We ran r2SCAN meta-GGA on W at the Hf position complexed with an O vacancy defect (WHf–VO) in m-HfO2 (oxygen site having 3 hafnium neighbours, mean distance 2.08 Å, excess of spin-up over spin-down worth 3 μB at charge -1 and 2 μB at charge -2) (remark: the spin is unsure; this method missed its lab check) and found that its transition level above valence band (-1/-2) is 4.01 eV and its transition level below conduction band (-1/-2) is 0.58 eV. We ran G0W0 from r²SCAN + r²SCAN relaxation energies on Re at the C position (ReC) in orthorhombic Si2CN4 (Aea2, no. 41) (remark: spin-orbit coupling matters here, and is left out; less sure for a partly filled d or f shell; the host's gap may be too narrow; not converged with the cell's size; not checked against measurements) and found that its transition level above valence band (+2/+1) is 1.35 eV, its transition level above valence band (+1/0) is 2.74 eV and its transition level above valence band (0/-1) is 3.29 eV. We ran HISS on Ga at the Al position complexed with the H interstitial (Ga_Al–H_i) in α-Al2O3 (M_tot = 0 μ_B at q = +1, M_tot = 1 μ_B at q = 0, metastable state at q = 0) (remark: one charge is never the lowest (negative U); this method missed its lab check) and found that its transition level above valence band (+1/0) is 7.75 eV and its transition level below conduction band (+1/0) is 1.70 eV. We ran DD-RSH-CAM on Au at the Zn position (AuZn) in cubic ordered Mg0.125Zn0.875Se (F-43m, no. 216) (ordered-alloy cell, site 4b, Se coordination number 4, mean interatomic distance to these Se atoms 2.47 Å) (remark: spin-orbit coupling matters here, and is left out; a charge may not be stable; less sure for a partly filled d or f shell; this method missed its lab check) and found that its transition level above valence band (+1/0) is 0.36 eV, its transition level below conduction band (+1/0) is 2.84 eV, its transition level above valence band (0/-1) is 1.11 eV and its transition level below conduction band (0/-1) is 2.09 eV. We ran r2SCAN meta-GGA on the Zr self-interstitial (Zr_i) in monoclinic ZrO2 (spin-polarized, total moment 1 μB at charge state +3 and 0 μB at charge state +2) (remark: this method missed its lab check) and found that its transition level above valence band (+3/+2) is 2.85 eV and its transition level below conduction band (+3/+2) is 1.30 eV. When P on W's site in free-standing monolayer 2H-WS2 is calculated with r²SCAN+rVV10 + SOC (remark: such values missed their lab check), the transition level above valence band (+1/0) is -0.14 eV, the transition level below conduction band (+1/0) is 1.85 eV, the transition level relative to the vacuum level (+1/0) is -5.86 eV, the transition level above valence band (0/-1) is 0.83 eV, the transition level below conduction band (0/-1) is 0.88 eV and the transition level relative to the vacuum level (0/-1) is -4.89 eV. We ran r²SCAN+rVV10 on OH on Se's site in free-standing monolayer GeSe (puckered) (remark: such values missed their lab check) and found that its transition level above valence band (+1/-1) is 0.62 eV, its transition level below conduction band (+1/-1) is 0.99 eV and its transition level relative to the vacuum level (+1/-1) is -4.37 eV. We ran HSE06 hybrid DFT on a Si vacancy defect complexed with the F interstitial (Vac_Si–F_i) in 4H-SiC (Si_k site, net magnetic moment 1 μB when the charge is -2 and 0 μB when it is -3) and found that its transition level above valence band (-2/-3) is 2.91 eV and its transition level below conduction band (-2/-3) is 0.23 eV. We ran dielectric-dependent range-separated hybrid r²SCAN on Sn on S's site in free-standing monolayer SnS (puckered) (remark: a charge is only barely stable; such values missed their lab check) and found that its transition level above valence band (+1/0) is 1.04 eV, its transition level below conduction band (+1/0) is 2.04 eV and its transition level relative to the vacuum level (+1/0) is -4.63 eV. We ran r²SCAN with HSE06 band edges on the Ag interstitial (Ag_i) in sellaite (MgF2) (remark: a lower state may be missing; less sure for a partly filled d or f shell; an unsure finite-size correction; the host's gap may be too narrow; the guest may have taken a host atom's site) and found that its transition level above valence band (+2/+1) is 2.31 eV and its transition level below conduction band (+2/+1) is 7.16 eV. When N at the O position complexed with an O vacancy defect (NO–VO) in β-Ga2O3 (C2/m, no. 12) (O sites with 4 Ga ligands, mean bond length 2.01 Å, and 3 Ga ligands, mean bond length 1.87 Å, net spin moment 1 μB when the charge is 0 and 0 μB when it is -1, metastable geometry at charge 0) is calculated with HISS (remark: one charge is never the lowest (negative U); this method missed its lab check), the transition level above valence band (0/-1) is 2.99 eV and the transition level below conduction band (0/-1) is 2.40 eV. When C on O's site in HfZrO4 (Pc) (on the O site with 2 Hf + 2 Zr neighbours at a mean 2.19 Å, net spin 1 μB at charge -1 and 0 μB at charge -2) is calculated with HSE06 hybrid DFT (remark: one charge is never the lowest (negative U)), the transition level above valence band (-1/-2) is 2.92 eV and the transition level below conduction band (-1/-2) is 2.70 eV. We ran r²SCAN with HSE06 band edges on the Mo interstitial (Mo_i) in bixbyite Sc2O3 (remark: a lower state may be missing; less sure for a partly filled d or f shell; an unsure finite-size correction; the host's gap may be too narrow) and found that its transition level above valence band (+6/+5) is 0.94 eV, its transition level below conduction band (+6/+5) is 4.75 eV, its transition level above valence band (+5/+4) is 1.31 eV, its transition level below conduction band (+5/+4) is 4.38 eV, its transition level above valence band (+4/+3) is 1.63 eV and its transition level below conduction band (+4/+3) is 4.07 eV. When Ba at the Al position (BaAl) in monoclinic ordered Sc0.125Al0.875N (Cm, no. 8) (ordered alloy, Wyckoff position 2a, coordinated by 4 N at an average distance of 1.91 Å) is calculated with DD-RSH-CAM (remark: a lower state may be missing; this method missed its lab check), the transition level above valence band (0/-1) is 2.05 eV and the transition level below conduction band (0/-1) is 3.95 eV. We ran r²SCAN+rVV10 + SOC on free-standing TiS3 monolayer with Cl on an outer S site (remark: depends on the cell's size; such values missed their lab check) and found that its transition level above valence band (0/-1) is 0.31 eV, its transition level below conduction band (0/-1) is 0.21 eV and its transition level relative to the vacuum level (0/-1) is -5.28 eV. We ran HSE06 hybrid DFT on a Ga vacancy defect (VGa) in cubic GaSb (spin-polarized, total moment 2 μB at charge state -1 and 1 μB at charge state -2) (remark: the spin is unsure) and found that its transition level above valence band (-1/-2) is 0.30 eV and its transition level below conduction band (-1/-2) is 0.46 eV. When Si at the Se position (SiSe) in tetragonal ordered Mg0.5Zn0.5Se (P-4m2, no. 115) (alloy with ordered site occupancies) is calculated with HSE06 hybrid DFT (remark: the host's gap may be too narrow), the transition level above valence band (+2/0) is 1.10 eV, the transition level below conduction band (+2/0) is 1.84 eV, the transition level above valence band (0/-1) is 1.81 eV and the transition level below conduction band (0/-1) is 1.14 eV. We ran dielectric-dependent range-separated hybrid r²SCAN on an adjacent in-plane (N_Te)2 pair in free-standing monolayer 2H-MoTe2 (remark: such values missed their lab check) and found that its transition level above valence band (+1/0) is 0.18 eV, its transition level below conduction band (+1/0) is 1.72 eV, its transition level relative to the vacuum level (+1/0) is -5.22 eV, its transition level above valence band (0/-1) is 1.11 eV, its transition level below conduction band (0/-1) is 0.79 eV and its transition level relative to the vacuum level (0/-1) is -4.29 eV. When Er at the Si position (ErSi) in tetragonal HfSiO4 (I41/amd, no. 141) is calculated with G0W0 from r²SCAN + r²SCAN relaxation energies (remark: the carriers may be the host's own; a charge may not be stable; the host's gap may be too narrow; the carriers probably lie mostly on the host's atoms; not converged with the cell's size; not checked against measurements; 4f levels left out), the transition level above valence band (+3/+2) is 0.81 eV. We ran dielectric-dependent range-separated hybrid r²SCAN on an adjacent Hf-on-Mo and O-on-S substitution pair in suspended monolayer 2H-MoS2 (remark: such values missed their lab check) and found that its transition level above valence band (+1/0) is 0.25 eV, its transition level below conduction band (+1/0) is 2.50 eV, its transition level relative to the vacuum level (+1/0) is -6.41 eV, its transition level above valence band (0/-1) is 1.21 eV, its transition level below conduction band (0/-1) is 1.54 eV and its transition level relative to the vacuum level (0/-1) is -5.45 eV. When Ca on B's site in cubic BAs (F-43m) is calculated with DD-RSH-CAM (remark: this method missed its lab check), the transition level above valence band (0/-1) is 0.75 eV and the transition level below conduction band (0/-1) is 1.05 eV. When Ti at the Y position (TiY) in cubic Y2O3 (Ia-3, no. 206) (lowest-energy structure taken separately for each charge) is calculated with HSE06 hybrid DFT (remark: not checked against measurements), the transition level above valence band (0/-1) is 5.28 eV, the pressure coefficient of the transition level's height above the valence band (0/-1) is 45 meV/GPa and the pressure coefficient of the transition level's depth below the conduction band (0/-1) is -16 meV/GPa. When W at the Pb position (WPb) in galena (PbS) is calculated with r²SCAN+rVV10 with HSE06 band edges (remark: spin-orbit coupling matters here, and is left out; less sure for a partly filled d or f shell; a charge may not be stable; this method missed its lab check), the transition level above valence band (+4/+3) is 0.38 eV, the transition level below conduction band (+4/+3) is 0.43 eV, the transition level above valence band (+3/+2) is 0.44 eV and the transition level below conduction band (+3/+2) is 0.37 eV. When Li at the Ga position complexed with Mg at the Ga position (LiGa–MgGa) in wurtzite GaN (P63mc, no. 186) (lowest-energy structure taken separately for each charge) is calculated with HSE06 hybrid DFT (remark: the pair may not be bound; not checked against measurements), the transition level above valence band (-1/-2) is 1.04 eV, the pressure coefficient of the transition level's height above the valence band (-1/-2) is -4 meV/GPa and the pressure coefficient of the transition level's depth below the conduction band (-1/-2) is 42 meV/GPa.